Density: theory against experiment

alpha-Mg3Bi2 (P-3m1). Calculations give 5.99 g/cm³ with HSEsol, 5.694 g/cm³ with DFT-PBE, 5.82 g/cm³ with optB86b-vdW, 5.84 g/cm³ with DFT-r2SCAN and 5.92 g/cm³ with DFT-PBEsol. Measurements give 5.945 g/cm³ (298 K), 5.95 g/cm³ and 5.94 g/cm³ (hexagonal).

β-Na2S2. Calculations give 2.022 g/cm³ with DFT-PBE, 2.118 g/cm³ with DFT-PBEsol, 2.12 g/cm³ with r2SCAN+rVV10, 2.05 g/cm³ with DFT-HSE06 and 2.08 g/cm³ with DFT-r2SCAN. Measurements give 2.05 g/cm³ (β, Li2O2 type).

pyrargyrite (Ag3SbS3) (R3c). Calculations give 5.63 g/cm³ with DFT-r2SCAN, 5.412 g/cm³ with DFT-HSE06, 5.53 g/cm³ with r2SCAN+rVV10 and 5.41 g/cm³ with DFT-PBE. In the lab it is 5.85 g/cm³ (pyrargyrite, pure mineral) and 5.83 g/cm³ (pyrargyrite, single crystal).

K3CoF6 (Fm-3m). Calculations give 3.07 g/cm³ with DFT-r2SCAN, 3.06 g/cm³ with r2SCAN+U, 2.9 g/cm³ with PBE+U and 2.901 g/cm³ with DFT-PBEsol. In the lab it is 3.11 g/cm³ (cubic).

bütschliite K2Ca(CO3)2. Calculations give 2.56 g/cm³ with DFT-HSE06, 2.49 g/cm³ with DFT-PBE, 2.63 g/cm³ with DFT-r2SCAN, 2.64 g/cm³ with r2SCANh and 2.635 g/cm³ with DFT-PBEsol. In the lab it is 2.61 g/cm³ (bütschliite, X-ray density).

NASICON-type KHf2(PO4)3. Calculations give 4.3 g/cm³ with DFT-r2SCAN. In the lab it is 4.39 g/cm³ (single crystal, X-ray density, X-ray diffraction) and 4.4 g/cm³ (single crystal, directly measured density).

CaFe2O4-type SrY2O4. Calculations give 5.51 g/cm³ with HSEsol, 5.35 g/cm³ with DFT-r2SCAN, 5.4 g/cm³ with r2SCAN+rVV10 and 5.36 g/cm³ with DFT-HSE06. Measurements give 5.28 g/cm³ (polycrystal, 298 K, 98.8% dense, geometric measurement).

U4Ni11Ga20 (C2/m). Calculations give 9.37 g/cm³ with DFT-r2SCAN. Experiment gives 9.26 g/cm³ (monoclinic, variant of Ho4Ga21Ni10 type, single crystal, X-ray density).